In3NSb2 in P3m1, No. 156 | DFT (PBEsol) | cell volume per atom: 27.5 Å^3/atom